Calculated properties

Formula; Space group; Case; Functional; Remark; Result
amorphous InGaZnO4 with a low mass density of 5.53 g cm⁻³; -; "O vacancy (charge +1; the missing O was bonded to 2 In and 1 Ga; nearest metals Ga at 1.8 Å, In at 2.4 Å, In at 3.0 Å, Zn at 3.1 Å and In at 3.4 Å)"; LAK on r2SCAN geometries; "not checked against measurements; a learned potential made the glass; it may ionize in a larger cell; this form is never the stable one in HSE06"; "standard deviation of the whole ESR pattern from In, Ga and H hyperfine splittings 101.7 mT; standard deviation of the whole ESR pattern from In, Ga and H hyperfine splittings (without the nucleus that adds most) 29.6 mT; participation ratio of the spin (as a share of a cell of about 170 atoms) 0.034"
Si(100)-(2×1):H,OH in which every dimer carries one OH and one H and every OH sits on the same side of the row; -; etch step (*Si)2(*SiH)Si(OH) + HBr(g) → (*Si)2SiBr(OH) + *SiH2 (HBr breaking the Si-Si dimer bond), 1.18 nm² cell; r2SCAN+rVV10; not checked against measurements; "adsorption energy before reaction (negative if bound) -0.51 eV; reaction energy (from the separated reactants to the product) -1.04 eV"
gaseous Se(SiH3)2; -; name: bis(silyl)selenium; ωB97M-V//ωB97X-D3(BJ); "not checked against measurements; the ion is at best metastable"; "adiabatic electron affinity -0.03 eV; anion vertical detachment energy 1.84 eV"
gas-phase dissociative electron attachment e⁻ + TiCl(OEt) → TiCl⁻ + OEt; -; -; CCSD(T)//ωB97X-D3(BJ); "not checked against measurements; a structure keeps a stray imaginary mode"; thermochemical threshold energy at 0 K 3.84 eV
fluorinated β-Ga2O3(010), with 11.6 F per nm²; -; ligand transfer F* + AlCl(CH3)2 → CH3* + AlFCl(CH3), which hands CH3 to a top Ga atom (originally bonded to 3 F and 2 O), 1.37 nm² cell; HSE06-D3(BJ)//r2SCAN+rVV10; "not checked against measurements; the surface is metastable, as it has a lower form"; "adsorption energy before reaction (negative if bound) -2.04 eV; reaction energy (from the separated reactants to the separated products) -1.19 eV; reaction energy (from the separated reactants to the adsorbed products, before desorption) -2.75 eV; desorption energy of the gaseous product 1.57 eV"
amorphous oxide with a metal composition of In:Ga:Zn = 3:1:1; -; O atom (of those within 4 Å) whose 1s level changes most at an O vacancy holding one H (charge +1); LAK ΔSCF on r2SCAN geometries; "not checked against measurements; a learned potential made the glass; without the cell's charged background, about 0.2 eV higher per unit of positive charge; some sites include a lasting rearrangement of the glass"; "core-level O 1s binding-energy shift (relative to its element's mean in the defect-free film, mean over 12 sites) 0.16 eV; core-level O 1s binding-energy shift (relative to its element's mean in the defect-free film, lowest of 12 sites) -0.34 eV; core-level O 1s binding-energy shift (relative to its element's mean in the defect-free film, highest of 12 sites) 1.08 eV"
product complex of the gas-phase reaction Hf(CH3O)(MeCp)2(CH3) + Si(NH2)4 → Hf(CH3O)(MeCp)2(NH2) + Si(CH3)(NH2)3; -; "singlet; second reactant: a molecular model of an amino group; surface modeled: silicon nitride"; ωB97X-D3(BJ); -; "entropy at 298 K and 1 bar relative to the separated reactants -159.2 J/(mol K); total Hirshfeld charge on the first reactant's atoms 0.12 e"
Sr adatom on suspended graphene with a V_4 vacancy (a C atom plus its three nearest neighbours); -; -; rev-vdW-DF2 on r2SCAN+rVV10 geometries; "not checked against measurements; leaving the opening costs more"; barrier to pass through the sheet from where it lands 2.12 eV
ZrN; Fm-3m; unsupported (111) film with a thickness of 0.4 nm, made, 3 atomic layers, both faces Zr-terminated, 300 K, current along [10-1], by projection on atomic spheres; r2SCAN; magnetic here, unlike the bulk, perhaps spuriously; "share of the ballistic conductance (layer 1 from the top, Zr) 47.0 %; share of the ballistic conductance (layer 2 from the top, N) 6.0 %"
non-crystalline Si3N4 with 4.3 surface NH2 and 4.3 surface NH per square nanometer; -; "(benzene)(1,3-cyclohexadiene)ruthenium adsorbed on a full inhibitor layer of acetylacetone (enol) (bound by Hacac + NH2* → C5H7O2* + NH3; 3.4 per nm²), less one molecule per cell,, 1.16 nm² cell, gas at 10 Pa"; transition-state theory on rev-vdW-DF2//r2SCAN+rVV10; "not checked against measurements; one patch of a glass that a learned potential made; the slab has a lower form; with estimated vibrations"; log10 of the equilibrium fractional coverage by the intact molecule, ignoring reactions (250 °C) -9.5
BN; F-43m; shifted (110) antiphase boundary, after sliding sideways from the ideal structure, repeated every 30 Å; r2SCAN; not checked against measurements; computed band gap without the fault 4.996 eV
Al(CH3)2I surface species on an Al3Ti(110) slab with aluminum termination; -; -; detailed balance with unit sticking on optB88-vdW//rev-vdW-DF2; "the same calculation in rev-vdW-DF2 missed its lab check on binding energies; an adsorbate has partly split; some starts fell apart, so it may be short-lived"; "log10 of the desorption rate constant in s⁻¹ (200 °C) 4.6; log10 of the desorption rate constant in s⁻¹ (300 °C) 6.8; log10 of the desorption rate constant in s⁻¹ (400 °C) 8.4"
Sr-Ti co-doped wurtzite AlN with 8.33% Sr and 8.33% Ti on the cation sites; -; stress-free, one quasi-random Al40Sr4Ti4N48 cell; r2SCAN; -; "static permittivity perpendicular to c (at fixed strain) 9.42; static permittivity along c (at fixed strain) 12.09"
polar orthorhombic (Pca21) ZrO2 with Se on 1.56% of the anion sites; -; stress-free, Zr32O63Se cell; r2SCAN+rVV10; -; "mean static permittivity (at fixed strain) 25.8; static permittivity along the long axis a (at fixed strain) 22.3; static permittivity along b (at fixed strain) 27.8; static permittivity along the polar axis c (at fixed strain) 27.5"
added Cu atom in a-GeSe; -; charge +1, mean over cells' lowest sites; r2SCAN; a learned potential made the glass; "Bader charge of Cu 0.33 e; net spin moment 0 μB"
an isolated pair of neutral Fe and Re atoms; -; lowest electronic state found; scalar-relativistic r2SCAN; -; "highest occupied orbital energy (0.7 Å apart) -4.86 eV; highest occupied orbital energy (0.8 Å apart) -4.54 eV; highest occupied orbital energy (0.9 Å apart) -4.46 eV; highest occupied orbital energy (1 Å apart) -3.66 eV; highest occupied orbital energy (1.1 Å apart) -3.70 eV; highest occupied orbital energy (1.2 Å apart) -3.76 eV"